| compound | symmetry | method | net magnetization [μB/atom] |
|---|---|---|---|
| tetragonal Ti$_{2}$CrIr$_{2}$CuAl$_{2}$ | P$\bar{4}$m2, #115 | r2SCAN | 0.0 |
| cubic CrMn$_{2}$Ru | Fm$\bar{3}$m, #225 | r2SCAN | 1.0 |
| monoclinic FeSbO$_{2}$At | P2$_{1}$/m, #11 | r2SCAN+rVV10 | 0.0 |
| C8H16MnN8O6 | P21/c | r2SCAN+rVV10 | 0.1 |
| YMg5 | P4/mmm | r2SCAN | 0.0 |
| NaFe2I8 | C2/m | r2SCAN+U+rVV10 | 0.0 |
| monoclinic Na$_{2}$Ag(CO$_{3}$)$_{2}$ | P2$_{1}$/c, #14 | r2SCAN | 0.0 |
| tetragonal Mn$_{3}$FeCo$_{4}$ | P4/mmm, #123 | r2SCAN | 2.1 |
| C15 ZrV$_{2}$ | Fd$\bar{3}$m, #227 | r2SCAN | 0.0 |
| tetragonal Mn$_{3}$Pt$_{12}$Ag | P4/mmm, #123 | r2SCAN | 0.0 |
| orthorhombic Hf$_{4}$FeCu$_{3}$ | Pmmm, #47 | r2SCAN | 0.1 |
| tetragonal CeRh$_{2}$B$_{2}$C | I4/mmm, #139 | r2SCAN | 0.0 |
| KMnScF6 | P-31c | r2SCAN+U | 0.6 |
| ThPuP2 | R-3m | r2SCAN | 0.0 |
| Pb2RhF8 | P-1 | r2SCAN | 0.1 |
| Co5NiAl6 | Cmmm | r2SCAN | 0.0 |